Computed values

Calculations on Ti solute atom at the [001] symmetric tilt Σ5 (310) grain boundary in face-centred cubic Ir (one solute atom per 0.94 nm²) with r²SCAN (remark: not checked against measurements) yield a free-surface segregation energy, ΔE$_{seg}$^FS, relative to substitutional solute in bulk Ir, for the lowest-energy site on either fracture surface (negative = segregation favored) of -0.30 eV.